Simulation summary

At the rev-vdW-DF2 level, cleavage of iodine from surface-bound AlH(CH3)2I, with AlH(CH3)2 and I both staying adsorbed, on θ-CuAl2(001) terminated by aluminum shows a TS Al···I distance (bond cleavage) of 4.20 Å, a ν‡ (magnitude of the imaginary frequency, fixed slab) of 12 1/cm, a net Bader charge of the adsorbate at the transition state of -1.00 e and a ZPE correction to Ea,fwd of -0.01 eV.
According to transition-state theory on r2SCAN+rVV10, the reaction O-H* + InMe3 → O-InMe2* + CH4 (InMe3 = trimethylindium) on amorphous SiO2 with 4.1 OH per 100 Å² of surface (cell footprint 1.45 nm², gas pressure set to 10 Pa) (remark: this method missed its lab check on sticking probabilities; one patch of a glass that a learned potential made; the slab has a lower form) has a log10 of the net rate per site in s⁻¹ at 150 °C, for this reaction in the absence of competing ones of 4.3, a log10 of the net rate per site in s⁻¹ at 250 °C, for this reaction in the absence of competing ones of 4.2, a log10 of the net rate per site in s⁻¹ at 350 °C, for this reaction in the absence of competing ones of 3.8 and a log10 of the net rate per site in s⁻¹ at 450 °C, for this reaction in the absence of competing ones of 3.3.
At the binary-encounter-Bethe (BEB) theory on Hartree-Fock orbitals with an ωB97M-V threshold level, gaseous ZnMe(OSiMe3) (name: methyl(trimethylsiloxo)zinc) (remark: not checked against measurements) shows a total ionization cross section at an incident electron energy of 70 eV of 19.0 Å², a total ionization cross section at an incident electron energy of 100 eV of 18.7 Å², a total ionization cross section at an incident electron energy of 200 eV of 15.1 Å², a total ionization cross section at an incident electron energy of 500 eV of 9.17 Å² and a total ionization cross section at an incident electron energy of 1000 eV of 5.67 Å².
At the HSE06 level, polar Pca2₁ Hf0.5Zr0.5O2 with anion-site N at 6.25% and charge-compensating O vacancies at 3.12% of the O sites (no applied stress, random alloy modelled by one Hf16Zr16O58N4 SQS, single-domain, axis convention: 1 the longest axis, 3 parallel to P on the fluorite-referenced branch) (remark: not checked against measurements) shows a piezoelectric strain constant d31 of -0.4 pm/V, a piezoelectric strain constant d32 of -2.3 pm/V, a piezoelectric strain constant d15 of -1.1 pm/V and a piezoelectric strain constant d24 of 11.3 pm/V.
At the HSE06 level, a native oxygen interstitial in rutile tin dioxide (space group P42/mnm, tetragonal) (charge +1, spin 1/2, about C1 symmetry, nucleus: Sn with 6 O at 1.96 to 2.10 Å, 2.09 Å from the atom with the most spin) (remark: the isotropic part lacks core polarization) shows a ¹¹⁹Sn isotropic hyperfine parameter of 40.5 MHz and a ¹¹⁹Sn dipolar hyperfine coupling T (A∥ = a_iso + 2T) of -3.05 MHz.
According to HSE06 on r2SCAN geometries, an O atom (bonded to 2 Ga and 1 Zn; 3.48 Å from the defect) at interstitial H (charge +1; as a hydroxyl; nearest metals Zn at 2.5 Å, In at 2.6 Å, Ga at 2.6 Å, Zn at 2.6 Å and Zn at 2.8 Å) in amorphous InGaZnO4 of low density (4.75 g/cm³) (remark: such values missed their lab check; a learned potential made the glass; includes a lasting rearrangement of the glass; the sign means little, as η is near 1) has a C_Q(¹⁷O) of -4.25 MHz.
At the RPBE//rev-vdW-DF2 level, Si2Cl6* → SiCl2SiCl3* + Cl* on the Si-terminated C54-TiSi2(111) surface (remark: not checked against measurements) shows a reaction energy with each species adsorbed separately of -0.32 eV.
According to PBEsol, a cobalt-for-tungsten substitution in tungsten disilicide (WSi2) (space group I4/mmm, tetragonal) (remark: it's magnetic in only some functionals) has a μ_Co of the defect atom (local, > 0 if aligned with the cell moment) of 0.00 Bohr magnetons.
According to ωB97M(2)//PBE0-D3(BJ), the gas-phase reaction PH2(NMe2) → PH + HNMe2 (remark: not checked against measurements) has a reaction enthalpy ΔHr at T = 298 K of 212.7 kJ/mol.
According to r2SCAN ΔSCF on r2SCAN+rVV10 geometries, a C atom (in C2H3O2; bonded to 2 O and C) of reacted acetic acid (split into C2H3O2 (on In) and H (on O)) on clean bixbyite In2O3(111) surface (θ = 0.56 nm⁻²) (remark: other products may be lower; less sure, as electrons probably drifted into a level that the hole pulls down) has an EB(C 1s) (adsorbate-free surface E_vac = 0, calibrated to one experimental line) of 293.91 eV.
At the r2SCAN molecular dynamics level, one impact of a neutral 8 eV He atom on clean W(100) (incidence ⊥ surface, two top-layer W atoms 1.45 and 1.70 Å off the incident axis, slab T = 0 K, depth from the top host atom (+ below, − above)) (remark: one trajectory, not a mean) shows a ΔE_pot at 99.8 fs of 0.42 eV.
At the rev-vdW-DF2 level, Al(CH3)BrCl* on Al-terminated Al3Ti(110) (remark: this method missed its lab check on binding energies) shows a Gibbs adsorption energy within the harmonic approximation at 200 °C and 10 Pa of -0.49 eV, a Gibbs adsorption energy within the harmonic approximation at 300 °C and 10 Pa of -0.22 eV and a Gibbs adsorption energy within the harmonic approximation at 400 °C and 10 Pa of 0.04 eV.
At the r2SCAN+rVV10 on rescaled PBEsol geometries level, a (110)-oriented surface of cobalt disilicide (CoSi2) (fluorite structure, unreconstructed, stoichiometric, vicinal to (111), terraces terminated by a complete Si-Co-Si trilayer, most stable edge termination in PBEsol at mid-range chemical potentials, lowest-coordinated atom 6-fold Co) (remark: not checked against measurements) shows a specific surface energy of 2.20 J m-2.
At the LAK on r2SCAN geometries level, an O atom (bonded to 4 In; 3.91 Å from the defect) at interstitial H (charge +1; as a hydroxyl; nearest metals In at 2.4 Å, In at 2.5 Å, In at 2.6 Å, Ga at 3.1 Å and In at 3.1 Å) in amorphous In-Ga-Zn oxide (In:Ga:Zn = 3:1:1) (remark: such values missed their lab check; a learned potential made the glass) shows a C_Q(¹⁷O) of 1.27 MHz.
At the r²SCAN level, Cl in place of an interfacial Al atom in the RuAl(110)/Ti(0001) coincidence cell (one solute atom per 1.26 nm², with Ti strained -2.2% and -4.2% to fit a 10:18 surface-cell match at 5.3° rotation) (remark: not checked against measurements; an idealized interface, with no sites tried inside the Ti; the conductor would break within itself first) shows a substitutional-solute segregation energy to the RuAl fracture surface from bulk RuAl (negative for favorable segregation) of -3.76 eV.
According to harmonic transition-state theory on rev-vdW-DF2, the surface reaction NH2N_ads → NH2_ads + N_ads on single-crystal Cu(111) (remark: this method missed its lab check on barriers) has a lg(k_fwd/s⁻¹) at 200 °C of -0.5, a lg(k_fwd/s⁻¹) at 300 °C of 1.8, a lg(k_fwd/s⁻¹) at 400 °C of 3.4 and a log10 kb (s⁻¹ per site, unit coverages) at 300 °C of 2.7.
According to RPBE//rev-vdW-DF2, adsorbed CH3NC on Rh(111) (remark: the same calculation in rev-vdW-DF2 missed its lab check) has a ΔE_form with CH4, NH3 and H2 gases as the energy reference of 2.98 eV.
At the r²SCAN level, Co substitution for Si at the (110) TB in MnP-type NiSi (preferred segregation site, areal solute density 1/0.68 nm⁻²) shows a solute-to-nearest-Si distance for the Co solute of 2.33 Å, a solute-to-nearest-Ni distance for the Co solute of 2.43 Å, a Q_Bader(Co solute) of 0.09 e, a local magnetic moment of the Co solute from Hirshfeld analysis of 1.58 Bohr magnetons and a cobalt solute atomic volume from Voronoi analysis of 12.0 Å³.
According to ωB97M-V/SMD//B3LYP-D4, aqueous [P(O)(OH)2-OP(O)2(OH)]⁻ (before any attack on the bond shown by the dash) has a WBI(P–O_leaving) of 0.73, an IAO partial charge of the central P of 2.28 e, an intrinsic atomic orbital (IAO) charge of the departing oxygen of -0.95 e, a highest occupied molecular orbital (HOMO) energy of -10.760 eV and a lowest unoccupied MO energy (orbital may be spatially diffuse) of 0.791 eV.
According to ωB97M-V//r2SCAN+rVV10, the reaction O-H* + O-AlCl2* → (O)2AlCl* + HCl (later ligand exchange; following O-H* + AlCl3 → O-AlCl2* + HCl; the grafted Al is bonded to one O and two OH of the surface) on (0001)-oriented α-Al2O3 with a hydroxylated surface, 15.3 bridge-bonded OH per nm² (1.37 nm² surface cell) (remark: r2SCAN+rVV10 missed its lab check on barriers; the saddle covers only part of the step) has a forward reaction barrier, Ea,fwd of 0.62 eV, a backward barrier from the adsorbed products of 0.20 eV and a ΔE‡_overall, largest rise from any state to a subsequent one, desorption step included of 0.83 eV.
At the transition-state theory on rev-vdW-DF2//r2SCAN+rVV10 level, the reaction Hf(NMe2)4 → Hf(NMe2)3* + NMe2* (Hf(NMe2)4 = tetrakis(dimethylamido)hafnium) at a full inhibitor layer of acetylacetone (enol) (bound by Hacac → C5H7O2* + ½ H2; 2.5 per nm²), less one molecule per cell, on clean Ru(0001) (cell footprint 1.57 nm², gas pressure set to 10 Pa) (remark: not checked against measurements; from a constrained structure, not a true saddle; the inhibitors move aside, over an unknown barrier; with estimated vibrations) shows a lg(k/s⁻¹) for the reaction starting from the adsorbed state, 250 °C of -6.8.
At the ωB97X-D3(BJ) level, the gas-phase reaction between OsO4 and HCHO yielding the addition product OsO2(HCOO)(OH) shows a q_Hirshfeld(Os) in the product of 0.77 e and a q_Hirshfeld(C) in the product of 0.19 e.
According to optB88-vdW//r2SCAN+rVV10, MoCl5 adsorbed on TiN(111), with a full layer of O in the places of the next N, and H on one O in three (0.93 nm² cell) (remark: not checked against measurements; includes a rearrangement of the surface) has a molecular ΔE_ads (negative for binding) of -2.00 eV.
At the r2SCAN+rVV10 level, a 180° ferroelectric domain wall lying in the (11-20) plane of wurtzite Al0.875La0.125N (armchair 180° wall, one random site decoration, 240 sites) (remark: not checked against measurements) shows an areal energy density of the domain wall of 268 mJ/m² and a mean barrier for sideways motion of the flat domain wall by one step of 258 mJ/m².